4H-ZnS in P63mc, Co substituting for Zn (site 2 of 2), 1 in 16 | HSE | substitution energy E_sub: 0.05 eV
BaNiSe₂O₈ in R3̄, Br_O center (3-fold site), 1-in-32 replacement | r²SCAN | lattice parameter a: 5.110 Å | lattice parameter c: 23.29 Å | mean shortest interatomic distance from the doping site: 2.421 Å | relative variation of the volume per atom: 6.171 %
CaMgFe₆O₁₀ in Amm2 | r²SCAN (remark: doubtful: the cell and its end members may not have kept one structure) | excess enthalpy over a mechanical mixture of Cmcm CaFe₃O₅ and Cmcm MgFe₃O₅: 7.346 meV/atom
NaSnF₂Br in P2₁/m | HSE | mean interatomic distance between tin and its 4 nearest neighbouring atoms: 2.349 Å
MgB7 in Imma, Ga substituting for B (site 5 of 5), 1 in 56 | r2SCAN+D3(BJ) | substitution energy E_sub: 3.01 eV
Y₃Rh₄In₇ in P1̄, Va_Rh (q = 0) center (9-fold site), supercell size: 28 atoms | r²SCAN | N(E) within ~0.4 eV of EF: 0.503 states/eV per atom
PbCd2SeTe2 in Cm, (010) surface, 11.3 Å film | GGA-PBEsol | calculated E_gap: 1.35 eV
Au₂Al, thin film exposing the (110) face, around 10 angstroms thick, outermost gold swapped out for copper | GGA-PBEsol | mean NN distance: 2.528 Å | thickness between the outermost atoms: 8.222 Å | substituent–host nearest-neighbor distance in the film: 2.399 Å
ordered Mg₀.₅Zn₀.₅S₀.₅Se₀.₅(101̄0) surface in P6₃mc, 3.5 Å thick layer | SevenNet-0 (machine-learned potential) | surface energy per unit area: 0.32 J m⁻²
ordered Hf₀.₇₅Zr₀.₂₅Se₁.₇₅Te₀.₂₅ in P3m1 | rev-vdW-DF2 | N(E) within ~0.4 eV of EF: 0.191 states/eV per atom
Mo₂CrRuN₄ in P3m1 | GGA-PBEsol | N(E) within ~0.4 eV of EF: 0.626 states/eV per atom
1T-HfTe2 in P-3m1, Ni substituting for Hf, 1 in 9 | r²SCAN | N(E) within ~0.4 eV of EF: 0.295 states/eV per atom